Calculated properties

Task: estimate the LAK on r2SCAN geometries result for an O atom (of a hydroxyl; neighbours Ga at 1.92 Å (which has 4 O), Ga at 1.94 Å (5 O); H at 0.990 Å; 0.99 Å from the defect) at interstitial H (charge +1; as a hydroxyl; nearest metals Ga at 2.4 Å, Ga at 2.4 Å, Ga at 2.6 Å, Ga at 2.9 Å and Ga at 2.9 Å) in amorphous gallium zinc oxide with an atomic Ga:Zn ratio of 2:1 (remark: such values missed their lab check; a learned potential made the glass; includes a lasting rearrangement of the glass).
Answer: ¹⁷O quadrupole coupling constant (C_Q) 6.30 MHz and EFG asymmetry parameter η 0.61

Task: estimate the DFT (PBEsol) result for the band of the Si-H stretch of SiH2 bonded to C and Ge (2 modes per cell) at the reacting site after the step SiH3CH3(g) → SiH2CH3* + H* (at the two atoms of one dimer (bare Ge and bare Ge)) on bare Ge(001) slab with the (2×1) reconstruction (simulation cell of 2.6 nm²) (remark: the product may have lower forms).
Answer: mean bond length ⟨r⟩ of the stretching bonds 1.502 angstrom

Q: What does ωB97M-V without VV10//ωB97X-D3(BJ) give for gaseous MnCp(CO)(NH3) (name: ammine(carbonyl)(cyclopentadienyl)manganese) (remark: a ground state's spin is unsure)?
A: The μ_tot is 5.59 D.

Q: What does HSE06 on r2SCAN geometries give for an In atom (neighbours O at 2.07, 2.11, 2.14 and 2.34 Å; H at 1.73 Å; nearest metal In at 3.45 Å; 1.73 Å from the defect) at interstitial H (charge -1; as H on metal; nearest metals In at 1.7 Å, In at 2.0 Å, In at 3.0 Å, In at 3.3 Å and In at 3.4 Å) in amorphous In-Ga oxide (In:Ga = 3:1) (remark: such values missed their lab check, which had only other elements; a learned potential made the glass; usually not the lowest form at this charge)?
A: The quadrupole coupling constant C_Q of ¹¹⁵In is -251 MHz and the EFG asymmetry parameter η is 0.35.

Task: estimate the HSE06 ΔSCF on r2SCAN geometries result for a Zn-on-Ga substitution complexed with a F-on-N substitution in GaN (gallium nitride) (charge -1, atom: Zn with 3 N at 1.96 to 1.99 Å and 1 F at 2.08 Å, part of the defect) (remark: such values missed their lab check, which had only other elements).
Answer: Zn 2p BE shift referenced to the zinc-on-gallium defect with charge -1 0.62 eV

Task: estimate the r2SCAN meta-GGA result for TaSi2 (tantalum disilicide) (P6222, No. 180) (C40 structure, uniaxial tension along [10-10], all other stress components relaxed).
Answer: smallest Christoffel matrix eigenvalue ρv² over all directions at 12.5% tensile strain 47.5 GPa

Task: estimate the r2SCAN meta-GGA result for amorphous indium gallium magnesium oxide (In:Ga:Mg = 1:1:1 in atomic ratio) with interstitial hydrogen (+1 charge state, OH with O bonded to Mg×2 (2.08/2.09 Å) and In (2.10 Å), d(H···O) = 1.67 Å to the next O) (remark: a learned potential made the glass; this method's wavenumbers just missed their lab check).
Answer: harmonic O-H stretching frequency 3088 cm^-1, R_O-H 0.997 angstrom and net Bader charge of H 0.61 e

Q: What does r2SCAN meta-GGA give for one impact of a neutral 50 eV Ar atom on rearranged form of bare β-Si3N4(0001) (incident at 55° from the normal, on a line that passes 0.82 Å from N 0.5 Å below the top and 1.53 Å from Si 1.9 Å below the top, slab at 0 K, at the moment of the greatest force on the projectile) (remark: not checked against measurements; one trajectory, not a mean)?
A: The E_pot relative to the resting slab plus the isolated projectile is 26.63 eV.

Task: estimate the HSE06 hybrid DFT result for F at an interstitial site complexed with a Li-on-Zn substitution in InGaZnO4 (IGZO) (P2/m, No. 10) (no cation disorder, net spin moment per supercell 1 μB in charge state -1 and 0 μB in charge state -2) (remark: the pair isn't bound at some charges; such energies were too low in their lab check).
Answer: vertical photoionization energy for electron emission from charge state -2 2.55 eV and vertical optical emission energy, defect to valence band, charge -2 before capture 0.47 eV

Q: What does B3LYP-D4/C-PCM give for the transition state in the aqueous cleavage of the Al-N bond of Al(OH)F(H2O)-NHAl(OH)2(H2O) (a cluster model of AlN) by OH⁻ (3 further explicit waters, etchant at 1 mol/L, hydrolysis; at this point: Al-N breaks)?
A: The Al–N distance to the leaving group is 2.929 angstrom and the imaginary frequency (absolute value) is 94 cm^-1.

Q: What does ωB97M-V/SMD//B3LYP-D4 give for the Ge(SiH3)2(OH)-SiH3 + H2O2 reaction in water (Ge–Si bond oxidation, cluster model of SiGe) (with 3 extra water molecules treated explicitly, 1 mol L⁻¹ etchant, oxidation via a multistep mechanism) (remark: this method missed its lab check; ωB97M-V's barriers for Ge and SiGe are far above those from measured etch rates)?
A: The overall free-energy barrier ΔG‡ (25 °C, largest climb from the reactants or any earlier minimum) is 82.1 kJ mol⁻¹, the log10 of the reaction rate per bond in 1/s from the Eyring equation at 25 °C with 1 M etchant is -1.6 and the Eyring log(k_2/M⁻¹ s⁻¹) per bond at 25 °C and infinite dilution is -1.6.

Task: estimate the DD-PBE0 on HSE06 geometries result for a Cr-on-Sn substitution in rutile tin dioxide (charge +2, spin 1, about C2v symmetry, nucleus: Cr with 6 O at 1.67 to 2.26 Å, part of the defect and with the most spin) (remark: not checked against measurements).
Answer: eQV_zz/h at the ⁵³Cr nucleus -44.6 MHz

Task: estimate the G0W0@ωB97X-D3(BJ)//ωB97X-D3(BJ) result for gaseous HfCp(NH2) (name: amido(cyclopentadienyl)hafnium) (remark: not checked against measurements; spin-contaminated).
Answer: E_B of occupied level 1 (numbered from the HOMO, degenerate levels grouped) 6.0 eV, E_B of occupied level 2 (numbered from the HOMO, degenerate levels grouped) 8.9 eV, E_B of occupied level 3 (numbered from the HOMO, degenerate levels grouped) 9.2 eV, E_B of occupied level 4 (numbered from the HOMO, degenerate levels grouped) 9.7 eV, E_B of occupied level 5 (numbered from the HOMO, degenerate levels grouped) 12.2 eV and E_B of occupied level 6 (numbered from the HOMO, degenerate levels grouped) 13.3 eV

Q: What does HSE06 on r2SCAN geometries give for an O atom (bonded to 2 In, 1 Ga and 1 Zn; 2.90 Å from the defect) at an O vacancy (charge 0; the missing O was bonded to 1 In and 2 Zn; nearest metals Zn at 1.6 Å, In at 1.6 Å, Zn at 1.9 Å, Ga at 3.4 Å and Ga at 3.6 Å) in a-InGaZnO (In:Ga:Zn = 1:2:1) (remark: such values missed their lab check; a learned potential made the glass; the sign means little, as η is near 1)?
A: The ¹⁷O quadrupole coupling constant (C_Q) is -1.96 MHz.

Task: estimate the r2SCAN meta-GGA result for InP (P63mc) (wurtzite structure, in shear on (10-10) along [-12-10], other stresses relaxed).
Answer: G (small strain) 34 GPa

Task: estimate the r2SCAN+rVV10 on rev-vdW-DF2 geometries result for an ordered monolayer of the alcohol C18H38O (R-OH → RO* + ½ H2, R = octadecyl) on bare Au(111) (5.49 molecules per nm², 2 per cell) (remark: not checked against measurements; without the herringbone reconstruction).
Answer: reaction energy per molecule relative to the uncoated surface and gas-phase molecules (negative = favorable) -0.70 eV and WF of the uncoated surface 5.28 eV

Q: What does r2SCAN+rVV10 give for the ligand transfer F* + TiCl4 → Cl* + TiFCl3, which hands Cl to the added Al atom (originally bonded to 5 F; already with 1 Cl in place of as many F) on α-AlF3(01-12) decorated with a single added AlF3 unit (cell area 1.92 nm²) (remark: this method missed its lab check on barriers; a higher saddle may lie on the way; a lower path may exist; the barrier may be largely the molecule's release from another site)?
A: The E(TS) − E(adsorbed state) is 1.88 eV, the transition state energy with respect to the separated reactants is 0.22 eV, the barrier for the reverse step, starting from the adsorbed products is 1.74 eV and the highest overall barrier between any state and a later state, with the desorption step counted is 2.01 eV.

Task: estimate the RPBE result for a substitutional Ga dopant in face-centered cubic cobalt (remark: this method missed its lab check).
Answer: elastic dipole P, with P_ij = P δ_ij (positive for expansion of the host) 3.0 eV

Task: estimate the PBE0-D3(BJ) on r2SCAN+rVV10 geometries result for the reaction Si-O + HCl → Si-Cl + H-O of one molecule with one Si-O bond in La2Si2O7 (amorphous) (scission of a representative 1.66 Å bond, with 4 O around the attacked silicon and 2 Si subtending 118° at the leaving oxygen) (remark: a learned potential made the glass).
Answer: theoretical zone-center band gap of the bare supercell before adding the molecule 6.96 eV

Task: estimate the DD-r2SCAN result for H at an interstitial site complexed with a C-on-O substitution in ordered Hf0.5Zr0.5O2 (Pc, No. 7) (O site, 2 Hf + 2 Zr neighbours at a mean 2.19 Å, net moment 1 μB at charge 0 and 0 μB at charge -1, metastable form at charge 0) (remark: one charge is never the lowest (negative U); the host also self-traps holes; such barriers missed their lab check, and real ones can be far lower).
Answer: nonradiative hole capture barrier in the Marcus approximation, charge state -1 before capture 0.77 eV

Q: What does PBE0-D3(BJ)/SMD//B3LYP-D4 give for F⁻-induced Ge-Ge bond breaking in GeH2(GeH3)-GeH3 (a germanium cluster model) in water (2 more waters included explicitly, 1 mol dm⁻³ etchant, proceeds directly with no adduct) (remark: this method missed its lab check; no saddle was found, so a constrained structure stands in for it; in ωB97M-V/SMD it lies below a neighboring minimum, so is no barrier from that side)?
A: The TS1 Gibbs energy minus the sum of the isolated reactant Gibbs energies (Ge-F formation, Ge-Ge scission, T = 25 °C) is 128.7 kJ mol⁻¹.

Task: estimate the HSE06 band edges on the r2SCAN+rVV10 line-up result for tetragonal P4mm PbTiO3 (001) grown on a SrO-terminated SrRuO3(001) bottom electrode and capped with an Al(001) top electrode, in short circuit (17 cation layers ending in TiO2, cubic perovskite SrRuO3 and fcc Al coherently strained to the film, ideal abrupt interfaces, single-domain, P ↓) (remark: this method missed its lab check; an electrode reconstructed; carriers spilled into the film in r2SCAN+rVV10, so barriers and fields reflect a pinned band edge, not the interface).
Answer: electron Schottky barrier height with polarization pointing away from the interface 0.36 eV, electron barrier height for polarization directed toward the interface 0.31 eV, hole SBH at the interface on the tail side of the polarization vector 2.54 eV and p-type Schottky barrier with polarisation pointing towards the interface 2.58 eV

Task: estimate the LDA on r2SCAN+rVV10 geometries result for a free-standing (100) film of 8 cation layers cut from tetragonal (P42/nmc) HfO2 (indexed on a 3.6 × 3.6 × 5.2 Å cell, with 1 × (O replaced by NH) on each face per 37 Å² cell) (remark: not checked against measurements; it may have no barrier to the lower form; only metastable).
Answer: surface energy per unit area (mean of both faces, relative to the crystal and free NH3 and H2O at 0 K) 2.2 J/m^2

Task: estimate the r2SCAN+rVV10 result for wurtzite ZnO containing 8.33 at.% cadmium relative to total cations ((0001) film, -1% biaxial strain, one Zn44Cd4O48 SQS).
Answer: mean Bader net atomic charge on zinc 1.29 e, mean Bader net atomic charge on cadmium 1.21 e and mean Bader net atomic charge on oxygen -1.28 e